Calculations on the reaction CH3C(CH2)CH3* → CH3C(CH2)CH2* + H* on Al-terminated RuAl(100) precovered with 1.9 tmm per nm² (1.07 nm² cell, tmm: trimethylenemethane) with rev-vdW-DF2 (remark: this method missed its lab check on clean surfaces' barriers; any barrier to entering the layer is left out) yield a transition-state energy referenced to the vapor-phase reactant of 0.28 eV. With B3LYP-D4/C-PCM, we obtain for the third intermediate in the aqueous oxidation of the Ge-Si bond of Ge(SiH3)(OH)2-SiH3 (a cluster model of SiGe) by HO2⁻ (2 further explicit waters, etchant at 1 mol/L, multistep oxidation; at this point: with the bond broken and nothing in its place) a length of the Ge–Si bond to the leaving group of 4.273 Å. With RPA@PBEsol//r2SCAN+rVV10, we obtain for SiH4 adsorbed on β-Si3N4(10-10) with 4.5 NH2 and 4.5 NH per nm² (coverage 0.76 per nm², intact) (remark: not checked against measurements) a binding energy to the surface (negative if bound) of -0.19 eV. With DFT (PBEsol), we obtain for PtAl2 (platinum dialuminide) (Fm-3m, #225) (C1 (fluorite) structure, fully relaxed tensile deformation in the [111] direction) (remark: the same calculation in r2SCAN missed its lab check; in r2SCAN an instability sets in before the peak) an ideal strength in tension (first peak of the true stress vs. strain curve) of 17.3 GPa. Calculations on the N_i–N_i defect pair in Cu (copper) (Fm-3m, #225) (separated by 3.71 Å, 1 host atom adjacent to both, 6 Cu around each N, 108-site supercell) with PBEsol on rescaled r2SCAN geometries (remark: not checked against measurements) yield a binding energy (positive for attraction) of 0.124 eV. Calculations on the reaction Ru(chd)(CO)3 → Ru(chd)(CO)2* + CO* (Ru(chd)(CO)3 = tricarbonyl(1,3-cyclohexadiene)ruthenium) at a full inhibitor layer of butanal (bound by butanal → C4H7O* + ½ H2; 3.8 per nm²), less one molecule per cell, on bare Ru(0001) slab (A = 1.57 nm², P = 10 Pa) with transition-state theory on rev-vdW-DF2//r2SCAN+rVV10 (remark: not checked against measurements; from a constrained structure, not a true saddle; the inhibitors move aside, over an unknown barrier; the rate leaves out the wait in a deeper state, so may be far too fast; the top may be a constrained point on the way into the layer; with estimated vibrations) yield a log10 of the site-normalized net reaction rate in s⁻¹ at 150 °C, with competing channels neglected of -5.6, a log10 of the site-normalized net reaction rate in s⁻¹ at 250 °C, with competing channels neglected of -5.2 and a log10 of the site-normalized net reaction rate in s⁻¹ at 350 °C, with competing channels neglected of -4.9. With DFT (LDA), we obtain for a 6-layer stack of InSe in AbbA BccB CaaC AbbA BccB CaaC stacking (stacking listed bottom to top, anions in uppercase) (remark: not checked against measurements) a lattice parameter fixed to that of the isolated monolayer of 3.951 Å, an electrostatic potential difference (vacuum above minus vacuum below) of -48.0 mV and a vertical electric polarisation P_2D (upwards taken as positive) of -0.425 pC/m. With r2SCAN + defect scattering theory, we obtain for ReAl6 (Cmcm, #63) (remark: not checked against measurements; this defect holds the excess only below a site fraction of about 3e-08 at 400 °C; only the initial slope, as a whole at.% may add far less) a residual resistivity per at.% excess Al in the dilute limit, with Re vacancies as the compensating defect of 101 μΩ·cm.